Simulation summary

Compound	Symmetry	Functional	Result
CuIn2AsS2	I-4m2	r2SCAN meta-GGA	fraction of incident sunlight absorbed by an opaque specimen 72 %; daylight transmittance of a 10 nm film 61 %; spectral extent of optical hyperbolicity 0.00 eV; interband ε_2 averaged over 800–2500 nm 3.1
Ag4Au8Si	Pmm2	r2SCAN meta-GGA	CIELAB lightness L* 92; redness (a*) -4; yellowness (b*) 21; C* 21
Fr3Mn2Cl8	C2/m	r2SCAN+U+rVV10	total magnetic moment per atom 0.69 Bohr magnetons per atom
NbVCSe2	P3m1	r2SCAN+rVV10	Fermi-level DOS projected onto Nb 4d orbitals (per eV per Nb atom) 0.30; Fermi-level DOS projected onto V 3d orbitals (per eV per V atom) 0.43; Fermi-level DOS projected onto C 2p orbitals (per eV per C atom) 0.048; Fermi-level DOS projected onto Se 4p orbitals (per eV per Se atom) 0.12